Calculated properties

hexagonal GaN, Fe–O defect pair (Fe_Ga–O_N), charge 0, spin 2, about Cs symmetry, nucleus: Ga with 4 N at 1.92 to 1.96 Å, 3.12 Å from the atom with the most spin, mean of 2 alike / r²SCAN on HSE06 geometries / ⁶⁹Ga quadrupole coupling constant -5.02 MHz / Voronoi spin population of the atom 0.008 electrons
beta-Ga2O3 [C2/m], Be–Zr defect pair (Be_Ga–Zr_Ga), charge +1, spin 1/2, on the Ga site with 4 O at a mean 1.84 Å and the Ga site with 6 O at a mean 2.00 Å, about C1 symmetry, nucleus: Ga with 4 O at 1.83 to 1.88 Å, 3.35 Å from the atom with the most spin / DFT-HSE06 / ⁶⁹Ga quadrupole coupling constant 21.8 MHz / EFG asymmetry (V_xx − V_yy)/V_zz 0.21 / Voronoi spin population of the atom 0.000 electrons